{"formula": "amorphous InGaO_x (In/Ga = 1/1)", "case": "O atom (bonded to 1 In and 2 Ga; 2.95 Å from the defect) at an O vacancy holding two H (charge +2; as one H on metal and a hydroxyl; the missing O was bonded to 3 Ga; nearest metals Ga at 1.9 Å, Ga at 2.0 Å, Ga at 2.4 Å, In at 3.3 Å and Ga at 3.3 Å)", "xc": "DFT (r2SCAN)", "remark": "not checked against measurements; a learned potential made the glass; without the cell's charged background, about 0.2 eV higher per unit of positive charge; with the core hole its sign may differ", "initial-state oxygen 1s core-electron binding energy minus its mean value in the film without defects [eV]": -0.25, "O 1s binding energy shift in the initial-state approximation, relative to the same atom without the defect [eV]": 0.11}
{"formula": "amorphous multicomponent oxide with In, Ga and Zn cations in a mole ratio of 2:1:3", "case": "O atom (bonded to 1 In, 1 Ga and 1 Zn; 3.05 Å from the defect) at an O vacancy holding one H (charge +1; as H on metal; the missing O was bonded to 2 In, 1 Ga and 1 Zn; nearest metals Ga at 1.7 Å, In at 2.2 Å, In at 2.5 Å, Zn at 2.5 Å and Ga at 3.2 Å)", "xc": "DFT (r2SCAN)", "remark": "not checked against measurements; a learned potential made the glass; without the cell's charged background, about 0.2 eV higher per unit of positive charge; with the core hole its sign may differ", "initial-state oxygen 1s core-electron binding energy minus its mean value in the film without defects [eV]": -0.02, "O 1s binding energy shift in the initial-state approximation, relative to the same atom without the defect [eV]": 0.13}
{"formula": "amorphous In-Zn oxide (In:Zn = 1:1)", "case": "O atom (bonded to 1 In and 3 Zn; 3.13 Å from the defect) at an O vacancy with one H 2.3 Å away (charge -1; as H on metal; the missing O was bonded to 1 In and 3 Zn; the metals nearest to the vacant site are In at 1.9 Å, Zn at 2.0 Å, Zn at 2.2 Å, Zn at 2.2 Å and In at 3.0 Å)", "xc": "DFT (r2SCAN)", "remark": "not checked against measurements; a learned potential made the glass; it may ionize in a larger cell; metals trap two of the electrons, and in HSE06 such forms are almost never as stable as charge +1; without the cell's charged background, about 0.2 eV higher per unit of positive charge; with the core hole its sign may differ", "initial-state oxygen 1s core-electron binding energy minus its mean value in the film without defects [eV]": -0.23, "O 1s binding energy shift in the initial-state approximation, relative to the same atom without the defect [eV]": 0.07}
{"formula": "amorphous InGaZnO4", "case": "O atom (bonded to 2 In and 2 Zn; 3.85 Å from the defect) at an O vacancy with one H 2.7 Å away (charge -1; as H on metal; the missing O was bonded to 1 In and 2 Zn; the metals nearest to the vacant site are Zn at 1.2 Å, Zn at 1.8 Å, In at 2.3 Å, Ga at 2.9 Å and Ga at 2.9 Å)", "xc": "DFT (r2SCAN)", "remark": "not checked against measurements; a learned potential made the glass; metals trap two of the electrons, and in HSE06 such forms are almost never as stable as charge +1; without the cell's charged background, about 0.2 eV higher per unit of positive charge; with the core hole its sign may differ", "initial-state oxygen 1s core-electron binding energy minus its mean value in the film without defects [eV]": -0.36, "O 1s binding energy shift in the initial-state approximation, relative to the same atom without the defect [eV]": -0.02}
{"formula": "amorphous In-Ga oxide (In:Ga = 1:2)", "case": "O atom (bonded to 1 In and 2 Ga; 3.48 Å from the defect) (the higher in shift of 2 such) at an O vacancy (charge 0; the missing O was bonded to 3 Ga; nearest metals Ga at 1.6 Å, Ga at 2.0 Å, Ga at 2.1 Å, In at 3.3 Å and Ga at 3.4 Å)", "xc": "DFT (r2SCAN)", "remark": "not checked against measurements; a learned potential made the glass; includes a lasting rearrangement of the glass; with the core hole its sign may differ", "initial-state oxygen 1s core-electron binding energy minus its mean value in the film without defects [eV]": 0.03, "O 1s binding energy shift in the initial-state approximation, relative to the same atom without the defect [eV]": 0.23}
{"formula": "amorphous InGaO_x (In/Ga = 2/1)", "case": "O atom (bonded to 2 In and 1 Ga; 3.71 Å from the defect) at an O vacancy holding one H (charge -1; as H on metal; the missing O was bonded to 2 In and 1 Ga; nearest metals Ga at 1.9 Å, In at 2.2 Å, In at 2.3 Å, In at 3.0 Å and In at 3.6 Å)", "xc": "DFT (r2SCAN)", "remark": "not checked against measurements; a learned potential made the glass; it may ionize in a larger cell; metals trap two of the electrons, and in HSE06 such forms are almost never as stable as charge +1; includes a lasting rearrangement of the glass; without the cell's charged background, about 0.2 eV higher per unit of positive charge; with the core hole its sign may differ", "initial-state oxygen 1s core-electron binding energy minus its mean value in the film without defects [eV]": 0.12, "O 1s binding energy shift in the initial-state approximation, relative to the same atom without the defect [eV]": -0.23}
{"formula": "amorphous Ga-Zn oxide (Ga:Zn = 2:1)", "case": "O atom (bonded to 2 Ga and 1 Zn; 3.14 Å from the defect) at interstitial H (charge -1; as H on metal; nearest metals Ga at 1.6 Å, Zn at 2.1 Å, Zn at 2.8 Å, Ga at 2.9 Å and Zn at 3.5 Å)", "xc": "DFT (r2SCAN)", "remark": "not checked against measurements; a learned potential made the glass; usually not the lowest form at this charge; includes a lasting rearrangement of the glass; without the cell's charged background, about 0.2 eV higher per unit of positive charge; with the core hole its sign may differ", "initial-state oxygen 1s core-electron binding energy minus its mean value in the film without defects [eV]": 0.01, "O 1s binding energy shift in the initial-state approximation, relative to the same atom without the defect [eV]": -0.09}
{"formula": "amorphous InZnO_x (In/Zn = 1/3)", "case": "O atom (bonded to 5 Zn; 2.73 Å from the defect) at an O vacancy with one H 2.5 Å away (charge -1; as H on metal; the missing O was bonded to 1 In and 3 Zn; the metals nearest to the vacant site are Zn at 1.5 Å, Zn at 1.7 Å, In at 2.1 Å, Zn at 2.1 Å and Zn at 3.1 Å)", "xc": "DFT (r2SCAN)", "remark": "not checked against measurements; a learned potential made the glass; it may ionize in a larger cell; metals trap two of the electrons, and in HSE06 such forms are almost never as stable as charge +1; without the cell's charged background, about 0.2 eV higher per unit of positive charge; with the core hole its sign may differ", "initial-state oxygen 1s core-electron binding energy minus its mean value in the film without defects [eV]": 0.09, "O 1s binding energy shift in the initial-state approximation, relative to the same atom without the defect [eV]": 0.15}
{"formula": "amorphous multicomponent oxide with In, Ga and Zn cations in a mole ratio of 10:1:1", "case": "O atom (of a hydroxyl; neighbours Zn at 2.05 Å (which has 5 O), In at 2.26 Å (6 O), In at 2.27 Å (6 O); H at 0.968 Å; 0.97 Å from the defect) at interstitial H (charge +1; as a hydroxyl; nearest metals Zn at 2.5 Å, In at 2.7 Å, In at 2.8 Å, In at 2.8 Å and In at 3.4 Å)", "xc": "DFT (r2SCAN)", "remark": "not checked against measurements; a learned potential made the glass; without the cell's charged background, about 0.2 eV higher per unit of positive charge; with the core hole its sign may differ", "initial-state oxygen 1s core-electron binding energy minus its mean value in the film without defects [eV]": 0.91, "O 1s binding energy shift in the initial-state approximation, relative to the same atom without the defect [eV]": 1.67}
{"formula": "amorphous multicomponent oxide with In, Ga and Zn cations in a mole ratio of 3:1:1", "case": "O atom (of a hydroxyl; neighbours Ga at 1.92 Å (which has 6 O), Zn at 2.03 Å (5 O), In at 2.59 Å (6 O); H at 0.984 Å; 0.98 Å from the defect) at interstitial H (charge +1; as a hydroxyl; nearest metals Ga at 2.4 Å, Zn at 2.4 Å, Zn at 2.7 Å, In at 3.0 Å and In at 3.2 Å)", "xc": "DFT (r2SCAN)", "remark": "not checked against measurements; a learned potential made the glass; without the cell's charged background, about 0.2 eV higher per unit of positive charge; with the core hole its sign may differ", "initial-state oxygen 1s core-electron binding energy minus its mean value in the film without defects [eV]": 0.66, "O 1s binding energy shift in the initial-state approximation, relative to the same atom without the defect [eV]": 1.21}
{"formula": "amorphous Ga-Zn oxide (Ga:Zn = 1:1)", "case": "O atom (neighbours Ga at 1.88 Å (which has 3 O), Ga at 1.92 Å (5 O), Zn at 1.99 Å (4 O); 1.79 Å from the defect) at an O vacancy with one H 4.0 Å away (charge -1; as H on metal; the missing O was bonded to 2 Ga and 2 Zn; the metals nearest to the vacant site are Ga at 1.3 Å, Zn at 1.8 Å, Zn at 2.1 Å, Zn at 3.2 Å and Zn at 3.4 Å)", "xc": "DFT (r2SCAN)", "remark": "not checked against measurements; a learned potential made the glass; metals trap two of the electrons; without the cell's charged background, about 0.2 eV higher per unit of positive charge; with the core hole its sign may differ", "initial-state oxygen 1s core-electron binding energy minus its mean value in the film without defects [eV]": -0.97, "O 1s binding energy shift in the initial-state approximation, relative to the same atom without the defect [eV]": -0.85}
{"formula": "amorphous InZnO_x (In/Zn = 2/1)", "case": "O atom (bonded to 4 In; 2.64 Å from the defect) at an O vacancy holding one H (charge +1; as H on metal; the missing O was bonded to 3 In and 1 Zn; nearest metals Zn at 2.0 Å, In at 2.1 Å, In at 2.2 Å, In at 2.8 Å and In at 3.5 Å)", "xc": "DFT (r2SCAN)", "remark": "not checked against measurements; a learned potential made the glass; without the cell's charged background, about 0.2 eV higher per unit of positive charge; with the core hole its sign may differ", "initial-state oxygen 1s core-electron binding energy minus its mean value in the film without defects [eV]": -0.18, "O 1s binding energy shift in the initial-state approximation, relative to the same atom without the defect [eV]": 0.10}